Simulation summary

We ran r2SCAN on Ba2Zn2ClF7 in P21/m, No. 11 and found that its bulk modulus B is 65 GPa. We ran r2SCAN on BaPbTeO6 in P312, No. 149 and found that its bulk modulus B is 84 GPa. We ran r2SCAN+rVV10 on CaCuSbTe3 in P21/m and found that its bulk modulus B is 40 GPa. We ran r2SCAN on La9ScSn2 in P4/mmm, No. 123 and found that its bulk modulus B is 35 GPa. We ran r2SCAN+rVV10 on Ag2ZnGeTe4 in I-42m, No. 121 and found that its bulk modulus B is 48 GPa. We ran r2SCAN on Y2Ti3Si4 in P21/c and found that its bulk modulus B is 117 GPa. When Hf2CrMn3 in R-3m, No. 166 is calculated with r2SCAN, the bulk modulus B is 83 GPa. When IrIn3 in P42/mnm, No. 136 is calculated with r2SCAN, the bulk modulus B is 96 GPa.